LAK gives BaLa2Fe (R3m) a D(E) averaged from about 0.2 eV below to about 0.2 eV above E_F of 1.008 states/eV per atom and a Fermi-surface average of v_F of 2.599 10⁵ m/s.
DFT-r2SCAN predicts that Ba2Zn2SiAl (P-6m2) (fixed Ba2Zn2SiSn cell) has a D(E) averaged from about 0.2 eV below to about 0.2 eV above E_F of 0.560 states/eV per atom, a ħω_p (directional average) of 3.091 eV, an in-plane Drude plasma frequency of 3.764 eV, an unscreened plasma frequency along c of 0.570 eV, a product of resistivity and electron mean free path, averaged over directions of 26.26 10⁻¹⁶ Ω m² and an in-plane ρλ product of 18.01 10⁻¹⁶ Ω m².